Crystal	Space group	Case	Method	Remark	Result	expt.
zircon-type HoVO4(100) slab	-	-	HSE06, as a correction to r2SCAN+rVV10	4f levels left out	HSE06 ionization potential 8.75 eV; electron affinity χ calculated with HSE06 4.27 eV	-
Ga4 Sb2 Sn1 Te1(102) slab	I-4, no. 82	-	HSE06, as a correction to r2SCAN+rVV10	-	HSE06 ionization potential 4.67 eV; E_vac − E_CBM (HSE06, most stable face) 3.94 eV	-
Ga1 La1 Se2(110) slab	Pmc21, no. 26	-	HSE06, as a correction to r2SCAN+rVV10	about 0.6 eV more on a face of like energy	HSE06 ionization potential 3.49 eV; E_vac − E_CBM (HSE06, most stable face) 2.73 eV	-
Cs2 Hf1 O3(110) slab	Cmcm, no. 63	-	HSE06, as a correction to r2SCAN+rVV10	-	HSE06 ionization potential 4.11 eV; E_vac − E_CBM (HSE06, most stable face) -1.42 eV	-
Cu1 Sc1 Sr1 Te3(011) slab	Cmcm, no. 63	-	HSE06, as a correction to r2SCAN+rVV10	-	HSE06 ionization potential 5.11 eV; electron affinity χ calculated with HSE06 4.35 eV	-
In2 Li2 S6 Si1(010) slab	Cc, no. 9	-	HSE06, as a correction to r2SCAN+rVV10	-	HSE06 ionization potential 7.35 eV; electron affinity χ calculated with HSE06 4.11 eV	-
Au1 Bi1 O8 W2(11-1) slab	C2/m, no. 12	-	HSE06, as a correction to r2SCAN+rVV10	-	HSE06 ionization potential 8.03 eV; electron affinity χ calculated with HSE06 4.68 eV	-
Br1 F1 Pb1(001) slab	P4/nmm, no. 129	-	HSE06, as a correction to r2SCAN+rVV10	-	HSE06 ionization potential 7.57 eV; E_vac − E_CBM (HSE06, most stable face) 4.03 eV	-
Ag1 N2 O6(010) slab	C2/c, no. 15	-	HSE06, as a correction to r2SCAN+rVV10	about 0.3 eV more on a face of like energy; a learned potential puts a cut that couldn't be used 0.08 J/m² lower	HSE06 ionization potential 7.72 eV; E_vac − E_CBM (HSE06, most stable face) 6.18 eV	-
As1 Be1 Ca2 P1(100) slab	C2/m, no. 12	-	HSE06, as a correction to r2SCAN+rVV10	-	HSE06 ionization potential 3.40 eV; electron affinity χ calculated with HSE06 2.08 eV	-
Cr1 La1 O3(121) slab	Pnma, no. 62	-	HSE06, as a correction to r2SCAN+rVV10	-	HSE06 ionization potential 6.33 eV; E_vac − E_CBM (HSE06, most stable face) 1.91 eV	-
Cd1 S1(11-20) slab	P63mc, no. 186	-	HSE06, as a correction to r2SCAN+rVV10	-	HSE06 ionization potential 6.69 eV; E_vac − E_CBM (HSE06, most stable face) 4.53 eV	Cd1 S1 (phase not stated): ionisation energy 7.26 eV (photothreshold); Cd1 S1 (wurtzite, P63mc): electron affinity 4.73 eV
ordered ZnTe0.25Se0.75(110) slab	I-42m, no. 121	against: ZnSe	HSE06, as a correction to r2SCAN+rVV10	-	HSE06 ionization potential 6.08 eV; electron affinity χ calculated with HSE06 3.79 eV	-
AlSe	P63/mmc	(0001) surface	HSE06, as a correction to r2SCAN+rVV10	-	HSE06 ionization potential 5.60 eV; electron affinity χ calculated with HSE06 3.98 eV	-
La4 O12 Ti3(0001) slab	R-3, no. 148	-	HSE06, as a correction to r2SCAN+rVV10	-	HSE06 ionization potential 6.15 eV; electron affinity χ calculated with HSE06 1.59 eV	-
Al4 As4 Se1 Zn1(11-20) slab	R3m, no. 160	-	HSE06, as a correction to r2SCAN+rVV10	-	HSE06 ionization potential 5.72 eV; electron affinity χ calculated with HSE06 3.59 eV	-